Simulation summary

* amorphous In-Ga-Zn oxide (In:Ga:Zn = 2:3:1), O atom (bonded to 2 In and 1 Ga; 3.09 Å from the defect) at interstitial H (charge +1; as a hydroxyl; nearest metals Ga at 2.5 Å, In at 2.6 Å, Ga at 2.7 Å, In at 2.9 Å and Ga at 2.9 Å): LAK on r2SCAN geometries (remark: such values missed their lab check; a learned potential made the glass) nuclear quadrupole coupling constant C_Q of ¹⁷O 4.05 MHz
* amorphous phase of In-Ga-Zn-O with 3:2:1 cation stoichiometry, O atom (bonded to 2 In and 2 Ga; 3.45 Å from the defect) at interstitial H (charge +1; as a hydroxyl; nearest metals In at 2.6 Å, In at 2.6 Å, Ga at 2.6 Å, Ga at 2.7 Å and In at 3.0 Å): HSE06 on r2SCAN geometries (remark: such values missed their lab check; a learned potential made the glass) nuclear quadrupole coupling constant C_Q of ¹⁷O 1.45 MHz
* amorphous phase of In-Ga-Zn-O with 2:1:1 cation stoichiometry, O atom (neighbours In at 2.00 Å (which has 4 O), In at 2.08 Å (6 O), In at 2.14 Å (4 O); 3.24 Å from the defect) at an O vacancy holding one H (charge -1; as H on metal; the missing O was bonded to 3 In and 1 Zn; nearest metals Zn at 1.7 Å, In at 1.9 Å, In at 2.0 Å, In at 2.4 Å and Ga at 3.7 Å): r²SCAN (remark: such values missed their lab check; a learned potential made the glass; it may ionize in a larger cell; metals trap two of the electrons, and in HSE06 such forms are almost never as stable as charge +1; the sign means little, as η is near 1) nuclear quadrupole coupling constant C_Q of ¹⁷O -5.48 MHz, asymmetry parameter of the nuclear quadrupole interaction 0.92
* amorphous In-Ga-Zn oxide (In:Ga:Zn = 3:1:1), O atom (bonded to 4 In; 2.92 Å from the defect) at interstitial H (charge -1; as H on metal; nearest metals In at 1.8 Å, In at 2.3 Å, In at 2.7 Å, In at 3.0 Å and Ga at 3.2 Å): r²SCAN (remark: such values missed their lab check; a learned potential made the glass; usually not the lowest form at this charge) nuclear quadrupole coupling constant C_Q of ¹⁷O -1.58 MHz, asymmetry parameter of the nuclear quadrupole interaction 0.53